{"formula": "LaScAl4", "sg": "#216", "xc": "LAK", "ΔHf [eV/atom]": -0.47}
{"formula": "(10-10) KRhTe2 surface", "sg": "#164", "case": "slab thickness = 17.7 Å", "xc": "DFT-PBEsol", "electron affinity χ [eV]": 3.72}
{"formula": "Ca2V2O7", "sg": "C2/m", "case": "(110) surface, 11.2 Å film", "xc": "r²SCAN+D3(BJ)-ATM", "electron affinity χ [eV]": 3.30}
{"formula": "HfSn2GeO8", "sg": "#65", "case": "neutral missing Sn atom, 24-atom supercell", "xc": "HISS", "remark": "doubtful", "calculated widest DOS gap near the Fermi level EF [eV]": 2.042}
{"formula": "Hf3ZrS8", "case": "sheet", "xc": "WC", "electron affinity χ [eV]": 5.22}
{"formula": "Cr3Si-type Nb3Rh", "case": "Co atom occupying a Rh lattice site, 1/8 substitution", "xc": "PET-OMat-S (machine-learned potential)", "energy of substitution [eV]": 1.06}
{"formula": "Sn2HgS3", "sg": "#139", "case": "neutral Sn-on-S antisite defect (next to 4 Hg and 2 Sn), vs. pure elements, 30 atoms/cell", "xc": "vdW-DF-C09", "remark": "doubtful: it includes the strain energy of another functional's geometry", "formation energy [eV]": 0.56}
{"formula": "SrCuZn3", "sg": "Cmcm", "xc": "r²SCAN+D3(BJ)", "ΔHf [eV/atom]": -0.16}
{"formula": "(11-20) BaPtTe surface", "sg": "#194", "case": "slab thickness = 4.6 Å", "xc": "HSE12", "VBM depth below vacuum [eV]": 3.36}
{"formula": "(110) Cu8Ge surface", "sg": "#139", "case": "slab thickness = 10.7 Å", "xc": "mBEEF", "near-Fermi-level density of states (DOS, window half-width ≈ 0.2 eV) [states/eV per atom]": 0.309}
{"formula": "cubic perovskite SrFeO3", "sg": "Pm-3m", "case": "Mg substituting for Sr, 1 in 7", "xc": "PBEsol+DMFT", "largest long-lived d-shell local moment in the paramagnetic state [Bohr magnetons]": 3.779, "largest instantaneous d-shell magnetic moment [Bohr magnetons]": 3.934}
{"formula": "(001) NbNi4P2 surface", "sg": "#136", "case": "slab thickness = 8.8 Å", "xc": "DFT-HSE06", "remark": "doubtful: it includes the strain energy of another functional's geometry", "surface energy γ [J/m^2]": 2.21}
{"formula": "LiRaAgAs2", "sg": "#119", "xc": "DFT-PBEsol", "V/N [A^3/atom]": 22.8}
{"formula": "PtTeCl2", "sg": "#11", "case": "Se atom occupying a Cl lattice site (1-fold site), 1/16 substitution", "xc": "MS-B86bl", "total magnetization of the cell [Bohr magnetons]": 0.999, "largest local spin magnetic moment μ_spin [Bohr magnetons]": 0.354}
{"formula": "Zr2PtPdGa2", "sg": "#187", "case": "neutral missing Ga atom (next to 3 Pt), 36-atom supercell", "xc": "DFT-r2SCAN", "near-Fermi-level density of states (DOS, window half-width ≈ 0.4 eV) [states/eV per atom]": 0.658}
{"formula": "(110) TaPt4 surface", "sg": "#87", "case": "slab thickness = 13.3 Å", "xc": "PET-MAD-S 1.6 (machine-learned potential)", "surface energy γ [J/m^2]": 2.27}